Computed values

Calculations on Sb₃GaSe₂S₂Te₂ [Cm] with PET-OMAD-S+D3(BJ) (machine-learned potential) (remark: doubtful: the cells may differ in a second way, such as a distortion that only some of them made, so their differences needn't come from the stated change) yield an energy of mixing ΔE_mix (reference states: Sb₃GaSe₄Te₂ and Sb₃GaS₄Te₂, both in space group Cm) of 10.48 meV/atom.